First-principles data

Calculations on interstitial Co in zinc-blende GaAs (F-43m) (charge +1, spin 1, about Td symmetry, nucleus: As with 4 Ga at 2.41 to 2.46 Å, 4.98 Å from the atom with the most spin, mean of 4 alike) with hybrid DFT (HSE06) (remark: the isotropic part lacks core polarization; in a test radical the isotropic part was over 25% off the all-electron value) yield an isotropic part of the ⁷⁵As hyperfine interaction of -2.06 MHz and an axial hyperfine interaction parameter b for ⁷⁵As (where A∥ = a + 2b) of -0.02 MHz.